Computed values

We ran DFT-HSE06 on AlCs₃F₆ [Fm3̄m, cubic] and found that its high-frequency dielectric constant ε∞ is 2.14, its minimum optical phonon frequency at q = 0 is -39 cm^-1 and its maximum zone-center phonon frequency with LO-TO splitting is 611 cm^-1.

When K₂LiS₃C₃N₃ [Pna2₁, orthorhombic] is calculated with DFT-r2SCAN, the high-frequency dielectric constant ε∞ is 2.68, the minimum optical phonon frequency at q = 0 is 43 cm^-1, the maximum zone-center phonon frequency with LO-TO splitting is 2126 cm^-1 and the average polar-mode frequency ⟨ω⟩ is 109 cm^-1.

We ran DFT-r2SCAN on ZrNBr [R3̄m, rhombohedral] and found that its high-frequency dielectric constant ε∞ is 5.65.

We ran DFT-r2SCAN on Sc₃IF₈ [P4/mmm, tetragonal] and found that its high-frequency dielectric constant ε∞ is 2.55, its minimum optical vibrational frequency is 33 cm^-1, its maximum zone-center phonon frequency with LO-TO splitting is 657 cm^-1, its largest principal refractive index is 1.66 and its largest principal Born effective charge of Sc is 5.08 e.